* Ga5N2PAs2 in R3m: MACE-MPA-0 (machine-learned potential) cell volume per atom 18 Å^3/atom
* NbS$_8$Sn$_2$Zr in Pm: rev-vdW-DF2 DOS within ~0.4 eV of E$_F$ 0.225 states/eV per atom
* AlN$_4$ScY$_2$ in Pmmm: DFT-PBEsol CBM effective mass 0.19 m_0
* GaAl4N5 in I4/m, -4.5% uniaxial strain along [100], other dimensions held: DFT-r2SCAN hole effective mass (harmonic mean over directions) 0.645 m_0, E$_{strain}$ 32.20 meV atom⁻¹, uniaxial stress (tension positive) -28.64 GPa
* NbW2S3Se3 in P3m1: r²SCAN+D3(BJ) formation energy -0.9 eV atom⁻¹
* HfS$_3$TeV in P3m1, (0001) plane strained biaxially by +1.5%: DFT-HSE06 calculated energy gap 0.0 eV
* Hf$_2$Se$_4$Te$_2$V in C2/m, pressurized to 6 GPa: HSE06+D3(BJ) net spin moment 0.2 μ_B/atom
* Ge$_4$STe$_3$ in R3m, (0001) plane strained biaxially by +0.5%: TPSSh calculated lowest direct band-gap energy E$_{dir}$ 0.648 eV
* N$_6$VW$_5$ in P3m1: DFT-PBEsol cell volume per atom 11 Å^3/atom
* Co$_8$Cr in I4/mmm, under uniaxial strain of +2.4% in the [100] direction, other dimensions fixed: DFT-PBEsol (remark: doubtful) calculated energy gap 0.0 eV
* Mg$_5$Zr$_4$ in I4/mmm, (110) plane strained biaxially by -1%: DFT-PBEsol cell volume per atom 22 Å^3/atom
* Ta3Nb2C5 in Immm: DFT (LDA) DOS within ~0.2 eV of E$_F$ 0.336 states/eV per atom